Calculated properties

1. an O vacancy with added 2 H near the interface of amorphous Al2O3 on ZnO(11-20), 0.5 Å into the amorphous Al2O3 from interface 1: DFT-HSE06 (remark: one site in one model; a lower structure may be missing; not checked against measurements) ΔE(passivation) with H2 molecules as the source or sink of atoms, for ε_F at midgap in ZnO (negative values exothermic) -0.68 eV
2. tungsten substituting for zinc together with added hydrogen near the amorphous HfO2/amorphous InGaZn4O7 interface, d_int = 0.3 Å (in a-HfO2, from interface #1): DFT-r2SCAN (remark: one site in one model; includes a wider rearrangement of the stack; the passivant doesn't stay bonded at the defect; not checked against measurements) passivation energy with respect to molecular H2 for E_F at midgap of amorphous InGaZn4O7 (exothermic < 0) -1.00 eV
3. missing O atom with H added, near the boundary of amorphous HfO2 on amorphous SiO2 (model 2), d_int = 1.0 Å (in a-HfO2, from interface #1): HISS (remark: one site in one model; a lower structure may be missing; the passivant doesn't stay bonded at the defect; a nearby site is lower; a lower state of another sort isn't counted; its depth differs with its charge; not checked against measurements) passivation energy with respect to molecular H2 for E_F at midgap of amorphous HfO2 (exothermic < 0) -0.78 eV
4. V_Si(H)_2 complex in the near-interface region of HfO2 on Si(001), 3.1 Å deep in Si, interface 1, top HfO2/Si(001) interface: DFT-HSE06 (remark: one site in one model; includes a wider rearrangement of the stack; its rebonding leaves an atom further out short of a bond; not checked against measurements) ΔE_pass (molecular H2 reference, E_F at Si midgap, negative if exothermic) -0.92 eV
5. V_S + 2H defect close to the a-HfO2/1L-WS2 interface, 1.5 Å inside the WS2 monolayer, measured from interface 1: HISS (remark: one site in one model; the passivant doesn't stay bonded at the defect; its depth differs with its charge; not checked against measurements) passivation energy relative to molecular H2, E_F at mid-gap of single-layer WS2, negative when exothermic -2.01 eV
6. oxygen vacancy with incorporated hydrogen near the interface between amorphous ZrO2 and the amorphous Al2O3 beneath it, d_int = 5.4 Å (in a-ZrO2, from interface #1): DFT-r2SCAN (remark: one site in one model; a lower structure may be missing; the passivant doesn't stay bonded at the defect; includes a wider rearrangement of the stack; not checked against measurements) passivation energy with respect to molecular H2 for E_F at midgap of amorphous ZrO2 (exothermic < 0) -0.31 eV
7. C dangling bond (backed by three Si, a C adatom on the hollow site) with added H near the interface of SiO2 on the polar faces of 4H-SiC (model 3), 0.4 Å from interface 1 on the amorphous SiO2 side, Si-face (0001) 4H-SiC/SiO2 interface: HISS (remark: one site in one model; a lower structure may be missing; the same calculation in HSE06 missed its lab check) energy of the passivation reaction with atoms taken from or returned to H2 molecules, for a Fermi level in the middle of the 4H-SiC band gap (negative when exothermic) -2.49 eV
8. a Si vacancy with added H near the interface of SiO2 on Si0.75Ge0.25(001) strained to Si, 3.5 Å into the Si0.75Ge0.25 from interface 1: HISS (remark: one site in one model; a nearby site is lower; a lower state of another sort isn't counted; includes a wider rearrangement of the stack; the defect moves or rebonds away from this site; not checked against measurements) ΔE(passivation) with H2 molecules as the source or sink of atoms, for ε_F at midgap in Si0.75Ge0.25 (negative values exothermic) -1.58 eV
9. V_O + 2H defect close to the a-Al2O3/1L-MoS2 interface, d_int = 1.5 Å (in a-Al2O3, from interface #1): HISS (remark: one site in one model; includes a wider rearrangement of the stack; a lower structure may be missing; the passivant doesn't stay bonded at the defect; an unsure charge correction; not checked against measurements) passivation energy relative to molecular H2, E_F at mid-gap of single-layer MoS2, negative when exothermic -1.54 eV
10. tungsten substituting for gallium together with added hydrogen near the amorphous HfO2/amorphous InGaZnO4 interface, d_int = 1.4 Å (in a-InGaZnO4, from interface #1): DFT-HSE06 (remark: one site in one model; includes a wider rearrangement of the stack; an unsure charge correction; not checked against measurements) passivation energy with respect to molecular H2 for E_F at midgap of amorphous InGaZnO4 (exothermic < 0) -2.04 eV
11. oxygen vacancy with incorporated hydrogen near the interface between amorphous La2O3 and the amorphous SiO2 beneath it, d_int = 1.8 Å (in a-La2O3, from interface #1): DFT-HSE06 (remark: one site in one model; the defect moves or rebonds away from this site; a lower structure may be missing; the passivant doesn't stay bonded at the defect; includes a wider rearrangement of the stack; an unsure charge correction; not checked against measurements) passivation energy with respect to molecular H2 for E_F at midgap of amorphous La2O3 (exothermic < 0) -0.75 eV
12. C_O accompanied by added H near the interface of an a-SiO2 layer on a-InGaZnO4 (model #2), d_int = 1.9 Å (in a-InGaZnO4, from interface #1): DFT-HSE06 (remark: one site in one model; includes a wider rearrangement of the stack; an unsure charge correction; the passivant doesn't stay bonded at the defect; its depth differs with its charge; not checked against measurements) passivation energy with respect to molecular H2 for E_F at midgap of amorphous InGaZnO4 (exothermic < 0) -1.95 eV